Simulation summary

Task: estimate the RPBE on r2SCAN geometries result for Y on Zr's site in ZrSi2 in Cmcm (remark: not checked against measurements).
Answer: solution energy (against bulk Y and bulk Zr) 0.49 eV

Q: What does r²SCAN give for niobium substituting for silicon (Nb_Si) in nickel disilicide in Fm3̄m (remark: not checked against measurements)?
A: The solution energy (against bulk Nb and bulk Si) is 0.63 eV.